{"compound": "Hg₂KF₇", "space_group": "Cmmm", "method": "DFT-r2SCAN", "K 3p electron count per atom (filled states)": 6.0, "occupied K 3p band center relative to the Fermi level [eV]": -10.71, "Hg 5d electron count per atom (filled states)": 9.6, "occupied Hg 5d band center relative to the Fermi level [eV]": -4.82, "F 2p electron count per atom (filled states)": 5.6, "occupied F 2p band center relative to the Fermi level [eV]": -2.47}
{"compound": "InLa₂N₃", "space_group": "C2/c", "method": "DFT-r2SCAN", "La 5d electron count per atom (filled states)": 1.5, "normalized first moment of the occupied La 5d projected density of states about the VBM [eV]": -2.04, "La 4f electron count per atom (filled states)": 0.2, "normalized first moment of the occupied La 4f projected density of states about the VBM [eV]": -1.04, "In 5s electron count per atom (filled states)": 0.8, "normalized first moment of the occupied In 5s projected density of states about the VBM [eV]": -6.42}